DFT results

Crystal	Space group	Theory	Remark	Energy of mixing from Zr2Ga and Hf2Ga in the I4/mcm structure [meV/atom]
GaZrHf	#46	TPSS	doubtful: it includes the strain energy of another functional's geometry	3.458